Compound & Space group & Case & Theory & Remark & Result \\
\hline
4H-silicon carbide & P6_3mc & hydrogen in an interstitial position complexed with boron at the carbon position, 4H phase, q = 0, C lattice site with 4 C–Si distances of 1.89 Å & r2SCAN & such values missed their lab check & C 1s core-electron binding energy shift ΔCEBE referenced to defect-free bulk (initial-state model, mean of 4 atoms at a distance of 2.7 Å from the defect centre) 0.05 eV; C 1s core-electron binding energy shift ΔCEBE referenced to defect-free bulk (initial-state model, mean of 2 atoms at a distance of 3.2 Å from the defect centre) -0.07 eV; C 1s core-electron binding energy shift ΔCEBE referenced to defect-free bulk (initial-state model, mean of 3 atoms at a distance of 3.5 Å from the defect centre) -0.03 eV; C 1s binding energy shift relative to defect-free bulk in the initial-state approximation (single atom 3.6 Å from the defect centre) -0.02 eV \\
C & Fd-3m & interstitial O, charge 0 & r2SCAN & such values missed their lab check & C 1s core-electron binding energy shift ΔCEBE referenced to defect-free bulk (initial-state model, mean of 2 atoms at a distance of 1.3 Å from the defect centre) 0.47 eV; C 1s core-electron binding energy shift ΔCEBE referenced to defect-free bulk (initial-state model, mean of 2 atoms at a distance of 1.9 Å from the defect centre) -0.21 eV; C 1s core-electron binding energy shift ΔCEBE referenced to defect-free bulk (initial-state model, mean of 2 atoms at a distance of 2.1 Å from the defect centre) -0.30 eV; C 1s core-electron binding energy shift ΔCEBE referenced to defect-free bulk (initial-state model, mean of 2 atoms at a distance of 2.2 Å from the defect centre) 0.04 eV; C 1s core-electron binding energy shift ΔCEBE referenced to defect-free bulk (initial-state model, mean of 2 atoms at a distance of 2.3 Å from the defect centre) -0.12 eV; C 1s core-electron binding energy shift ΔCEBE referenced to defect-free bulk (initial-state model, mean of 4 atoms at a distance of 2.4 Å from the defect centre) 0.12 eV \\